At the r2SCAN level, Ti$_2$AsH [No. 63] shows a G of 69 GPa and a modulus of elasticity in tension of 179 GPa. According to r2SCAN, Mg$_2$Ni$_6$B [No. 225] has a V/N of 11.2 Å^3/atom. According to r2SCAN, a CaPt$_2$B(11$\bar{2}$0) slab [No. 180] has a surface formation energy of 1.35 J m-2. At the PBEsol level, a TiV$_5$(112) slab [No. 2] shows a workfunction of 3.82 eV.